corundum (alumina), (C_Al + Y_Al) complex / r²SCAN / (+2/+1) thermodynamic transition level above the valence band edge 0.22 eV / (+1/0) thermodynamic transition level above the valence band edge 3.77 eV / (0/−1) thermodynamic transition level above the valence band edge 4.12 eV
I-Cu2WS4 (I-42m) / r2SCAN+rVV10 with HSE06 band edges / Fermi-level limit for hole doping measured upward from the top of the valence band -0.05 eV / n-type doping limit (E_CBM − EF) 0.17 eV
Cu₂AlBSe₄ (I4̄, No. 82), N_Se defect, in the growth that favours it most / r2SCAN with HSE06 band edges / formation energy (EF = Eg/2) 2.35 eV
HgGa4P4Se (R3m), interstitial H, in the growth that favours it most / r2SCAN with HSE06 band edges / formation energy at the VBM for charge state +1 0.82 eV / formation energy at the VBM for charge state -1 3.21 eV